{"compound": "a 5-layer stack of WSe2 in AbA BcB CbC AcA CbC stacking", "system": "sites lettered from the bottom, anions in capitals", "method": "optB86b-vdW", "remark": "not checked against measurements", "fixed lattice constant (a = a_monolayer) [angstrom]": 3.297, "interlayer binding energy per interface [meV Å⁻²]": 24.98, "change in electrostatic potential from the bottom vacuum to the top vacuum [mV]": -50.7, "out-of-plane 2D polarisation (positive upwards) [pC/m]": -0.449}
{"compound": "5-layer stack of BN in Ab Bc Ca Ac Ca stacking", "system": "site order: bottom to top, uppercase = anion", "method": "DFT (LDA)", "remark": "not checked against measurements", "fixed lattice constant (a = a_monolayer) [angstrom]": 2.489, "change in electrostatic potential from the bottom vacuum to the top vacuum [mV]": 297.7, "out-of-plane 2D polarisation (positive upwards) [pC/m]": 2.636}
{"compound": "R-type MoS₂ homobilayer switching from AbA BcB to AbA CaC stacking by interlayer sliding", "system": "under a normal load of 2 GPa, stacking sequence read from the bottom, uppercase = anion", "method": "optB86b-vdW", "remark": "not checked against measurements", "fixed lattice constant (a = a_monolayer) [angstrom]": 3.161, "change in the electrostatic potential step (top vacuum minus bottom vacuum) [mV]": 175.6, "switchable 2D polarization (half the absolute change in out-of-plane dipole moment per unit area) [pC/m]": 0.777, "C11 (2D, monolayer) [N/m]": 138.8, "C12 (2D, monolayer) [N/m]": 32.5}
{"compound": "5-layer stack of WS2 in AbA BcB CaC BcB CaC stacking", "system": "site order: bottom to top, uppercase = anion", "method": "DFT (LDA)", "remark": "not checked against measurements", "fixed lattice constant (a = a_monolayer) [angstrom]": 3.131, "change in electrostatic potential from the bottom vacuum to the top vacuum [mV]": -159.4, "out-of-plane 2D polarisation (positive upwards) [pC/m]": -1.411}